Crystal & Space group & Functional & Calculated band gap [eV] \\
\hline
LuScSi2O7 & #5 & RPBE & 4.69 \\